Computed values

compound	space group	case	theory	substitution energy [eV]
hexagonal Ba3CrN3	P63/m	O(N), site fraction 1/12	r2SCAN	-2.77